{"compound": "ordered Cs0.5Li0.5HgCl3", "space_group": "R-3, No. 148", "method": "r²SCAN+rVV10", "quadrupole coupling size (Li) [MHz]": 0.0084, "highest NQR line (Li) [MHz]": 0.0042, "field gradient Vzz (Cl) [×10²¹ V/m²]": -6.99, "field gradient's asymmetry (Cl)": 0.35, "quadrupole coupling size (Cl) [MHz]": 13.8, "highest NQR line (Cl) [MHz]": 7.05}
{"compound": "Cu4Mg2Ca", "space_group": "I4/mmm, No. 139", "method": "r²SCAN", "quadrupole coupling size (Mg) [MHz]": 0.324, "highest NQR line (Mg) [MHz]": 0.097, "field gradient Vzz (Cu) [×10²¹ V/m²]": -2.03, "field gradient's asymmetry (Cu)": 0.50, "quadrupole coupling size (Cu) [MHz]": 10.8, "highest NQR line (Cu) [MHz]": 5.62}
{"compound": "SrCoGa", "space_group": "P4/nmm", "method": "r²SCAN+rVV10", "quadrupole coupling size (Co) [MHz]": 34.2, "highest NQR line (Co) [MHz]": 7.33, "field gradient Vzz (Ga) [×10²¹ V/m²]": 2.10, "field gradient's asymmetry (Ga)": 0.00, "quadrupole coupling size (Ga) [MHz]": 8.68, "highest NQR line (Ga) [MHz]": 4.34}
{"compound": "ordered Mg0.5Zn0.5Mn2S4", "space_group": "I-4m2, No. 119", "method": "r²SCAN", "quadrupole coupling size (Zn) [MHz]": 3.57, "highest NQR line (Zn) [MHz]": 1.07, "field gradient Vzz (Mn) [×10²¹ V/m²]": 1.16, "field gradient's asymmetry (Mn)": 0.13, "quadrupole coupling size (Mn) [MHz]": 9.26, "highest NQR line (Mn) [MHz]": 2.77}
{"compound": "Be2MgP2", "space_group": "P-3m1, No. 164", "method": "r²SCAN", "quadrupole coupling size (Be) [MHz]": 0.100, "highest NQR line (Be) [MHz]": 0.050, "field gradient Vzz (P) [×10²¹ V/m²]": 0.61, "field gradient's asymmetry (P)": 0.00}
{"compound": "C8H8Cl2CoN4S2", "space_group": "C2/c, No. 15", "method": "r²SCAN+rVV10", "quadrupole coupling size (S) [MHz]": 31.5, "highest NQR line (S) [MHz]": 17.1, "field gradient Vzz (Cl) [×10²¹ V/m²]": 8.06, "field gradient's asymmetry (Cl)": 0.45, "quadrupole coupling size (Cl) [MHz]": 15.9, "highest NQR line (Cl) [MHz]": 8.23}
{"compound": "CuNi6V2", "space_group": "P42/mnm, No. 136", "method": "r²SCAN", "quadrupole coupling size (Cu) [MHz]": 15.7, "highest NQR line (Cu) [MHz]": 7.90}
{"compound": "Ni2CaAs2", "space_group": "I4/mmm, No. 139", "method": "r²SCAN", "quadrupole coupling size (Ni) [MHz]": 6.57, "highest NQR line (Ni) [MHz]": 3.28, "field gradient Vzz (As) [×10²¹ V/m²]": 14.8, "field gradient's asymmetry (As)": 0.00, "quadrupole coupling size (As) [MHz]": 112, "highest NQR line (As) [MHz]": 55.8}